Calculated properties

According to HSE06-D3(BJ)//r2SCAN+rVV10, the etch step (*Si)3Si• + HBr(g) → (*Si)3SiBr + H(g) (the dangling bond taking Br from HBr) on Si(111), with one H on each top Si atom (1.15 nm² cell) (remark: its k-points omit Γ, so the gap may be too wide) has a calculated HOMO–LUMO gap of the thin slab before the step, including surface states of 1.49 eV, a highest occupied orbital energy of the initial slab on the absolute vacuum scale of -5.30 eV, a position of the slab's lowest empty level prior to reaction, with the vacuum level set to zero of -3.80 eV, a calculated thin-slab bandgap (transition state, surface states included) of 1.80 eV, a calculated band gap Eg of the thin slab after reaction (surface states included, any gas-phase product removed) of 1.85 eV and a top of the slab's occupied states relative to vacuum at the end of the step, with any evolved gas removed of -5.50 eV.

According to HSE06-D3(BJ)//r2SCAN+rVV10, the etch step (*O)2SiF2 + HCOOH(g) → (*O)SiF2(OCHO) + *OH (HCOOH breaking the Si-O back bond; once the site has reacted with 1 HF) on a-SiO2 with 4.1 surface OH sites per nm² (central Si with r(Si–F) = 1.57, 1.58 Å and r(Si–O) = 1.60, 1.61 Å before reaction, scissile bond 1.61 Å, A_cell = 1.45 nm²) (remark: one patch of a glass that a learned potential made; one site of one small amorphous model; the surface is metastable, as it has a lower form) has a calculated HOMO–LUMO gap of the thin slab before the step, including surface states of 7.42 eV, a highest occupied orbital energy of the initial slab on the absolute vacuum scale of -8.96 eV, a position of the slab's lowest empty level prior to reaction, with the vacuum level set to zero of -1.54 eV, a calculated thin-slab bandgap (transition state, surface states included) of 7.47 eV and a calculated band gap of the thin slab with adsorbed products, including surface states of 7.25 eV.